crystal & system & functional & remark & electrostatic potential step with 3×10¹³ electrons per cm² [mV] \\
\hline
an antiparallel bilayer of SnSe2 in AbC AcB stacking & sites lettered from the bottom, anions in capitals, doped by two symmetric gates, carriers at 300 K, atoms held fixed, steps are vacuum above minus below, each extrapolated to the plane midway between the outermost atoms & LDA & the same calculation in r2SCAN+rVV10 missed its lab check & 0.8 \\
2L WSSe (SeWS–SWSe, AbA BcB stacking) & sites labeled bottom to top, uppercase for anions, carriers induced equally by top and bottom gates, Fermi-Dirac occupations at 300 K, frozen geometry, potential in the vacuum above minus that below, each extrapolated to midway between the highest and lowest atoms & LDA & the same calculation in r2SCAN+rVV10 missed its lab check & -43.3 \\
3L MoSe₂ (AbA CaC AbA) & sites labeled bottom to top, uppercase for anions, carriers induced equally by top and bottom gates, Fermi-Dirac occupations at 300 K, frozen geometry, potential in the vacuum above minus that below, each extrapolated to midway between the highest and lowest atoms & rev-vdW-DF2 & the same calculation in r2SCAN+rVV10 missed its lab check & 0.0 \\
60°-aligned MoS₂ (bottom)/WS₂ (top) heterobilayer with stacking order AbA-CbC & sites lettered from the bottom, anions in capitals, strained to a common lattice, doped by two symmetric gates, carriers at 300 K, atoms held fixed, steps are vacuum above minus below, each extrapolated to the plane midway between the outermost atoms & rev-vdW-DF2 & the same calculation in r2SCAN+rVV10 missed its lab check & 199.8 \\
3-layer stack of InSe in AbbA CaaC AbbA stacking & sites labeled bottom to top, uppercase for anions, carriers induced equally by top and bottom gates, Fermi-Dirac occupations at 300 K, frozen geometry, potential in the vacuum above minus that below, each extrapolated to midway between the highest and lowest atoms & rev-vdW-DF2 with spin-orbit coupling & the same calculation in r2SCAN+rVV10 missed its lab check & 0.0 \\
antiparallel MoSe₂-on-WSe₂ heterobilayer with AbA BaB stacking & sites lettered from the bottom, anions in capitals, strained to a common lattice, doped by two symmetric gates, carriers at 300 K, atoms held fixed, steps are vacuum above minus below, each extrapolated to the plane midway between the outermost atoms & rev-vdW-DF2 & the same calculation in r2SCAN+rVV10 missed its lab check & -120.8 \\
4L-WS₂ in the AbA-BcB-AbA-BcB configuration & sites labeled bottom to top, uppercase for anions, carriers induced equally by top and bottom gates, Fermi-Dirac occupations at 300 K, frozen geometry, potential in the vacuum above minus that below, each extrapolated to midway between the highest and lowest atoms & r2SCAN+rVV10 & this method missed its lab check & -17.0 \\
a parallel bilayer of WSi2N4 in AbBcBbA BcCaCcB stacking & sites lettered from the bottom, anions in capitals, doped by two symmetric gates, carriers at 300 K, atoms held fixed, steps are vacuum above minus below, each extrapolated to the plane midway between the outermost atoms & r2SCAN+rVV10 & this method missed its lab check & 17.9 \\
van der Waals stack of 3 WSe₂ monolayers in AbA/BcB/AbA registry & sites labeled bottom to top, uppercase for anions, carriers induced equally by top and bottom gates, Fermi-Dirac occupations at 300 K, frozen geometry, potential in the vacuum above minus that below, each extrapolated to midway between the highest and lowest atoms & LDA & the same calculation in r2SCAN+rVV10 missed its lab check & 0.0 \\
a 3-layer stack of MoS2 in AbA BcB AbA stacking & sites lettered from the bottom, anions in capitals, doped by two symmetric gates, carriers at 300 K, atoms held fixed, steps are vacuum above minus below, each extrapolated to the plane midway between the outermost atoms & r2SCAN+rVV10 & this method missed its lab check & 0.0 \\